Within one-shot HSE06 on r²SCAN+rVV10 orbitals and geometries, a slab model of the tetragonal HfO2 (001) surface (P42/nmc, free-standing, 5 cation layers) (indexed with a = 3.6 Å, b = 3.6 Å, c = 5.2 Å, no adsorbates) (remark: not checked against measurements) is found to have a bulk energy of the parent phase with respect to monoclinic P21/c bulk of 155.5 meV per cation.
a substrate-free ZrO2 film with a thickness of 2 cation layers, cut parallel to the (111) plane of the polar Pca21 crystal (polar axis: c, substitution: O → 2 F, substitutions per face per cell: 4, cell area: 46 Å², face labels: by as-cut polarization) was studied in PBEsol on r²SCAN+rVV10 geometries (remark: not checked against measurements), where its bulk energy of the parent phase with respect to monoclinic P21/c bulk equals 52.3 meV per cation.
Within r²SCAN on r²SCAN+rVV10 geometries, a substrate-free Hf0.5Zr0.5O2 film with a thickness of 6 cation layers, cut parallel to the (001) plane of the polar Pca21 crystal (polar axis ∥ c, alternating Hf/Zr planes, 2 HF added per face per 26 Å², +/− faces from as-cut P) (remark: not checked against measurements) is found to have a bulk energy of the parent phase with respect to monoclinic P21/c bulk of 55.3 meV per cation.